Calculated properties

Formula & System & Theory & Magnetic moment of the Co solute [μB] \\
\hline
Co-decorated Σ9 (221)[1$\bar{1}$0] symmetric tilt grain boundary in fcc Rh & sitting substitutionally on Rh positions, solute excess counted as 4.62 solute atoms per nm² & GGA-PBEsol & 1.56 \\